First-principles data

amorphous In-Ga oxide (In:Ga = 1:2), O atom (neighbours Ga at 1.90 Å (which has 4 O), Ga at 1.95 Å (4 O), Ga at 2.16 Å (5 O), In at 2.29 Å (6 O); 2.85 Å from the defect) at an O vacancy holding one H (charge -1; as H on metal; the missing O was bonded to 1 In and 2 Ga; nearest metals Ga at 1.5 Å, In at 1.6 Å, Ga at 2.3 Å, Ga at 3.3 Å and In at 3.4 Å) / LAK ΔSCF on r²SCAN geometries (remark: not checked against measurements; a learned potential made the glass; metals trap two of the electrons, and in HSE06 such forms are almost never as stable as charge +1; without the cell's charged background, about 0.2 eV higher per unit of positive charge) / O 1s core-level binding energy shift relative to the O average in the defect-free film 0.42 eV
HfO2/SiO2 on s-Si0.5Ge0.5(001) (pseudomorphic to Si), O atom (bonded to 2 Si at 1.65 to 1.66 Å with an angle of 139°; 2.3 Å from the defect's centre; 0.1 Å into the Si0.5Ge0.5 from the Si0.5Ge0.5/SiO2 interface at the channel's upper face) at a Si dangling bond (backed by one Ge, one O and one Si) with added Cl (charge 0; 0.2 Å into the Si0.5Ge0.5 from the Si0.5Ge0.5/SiO2 interface at the channel's upper face) in a stack / HSE06 ΔSCF (remark: atoms' shifts narrowly missed their lab check; one small model of the interface; the alloy is an ordered stand-in) / O 1s binding energy shift with respect to the same atom without the defect 0.16 eV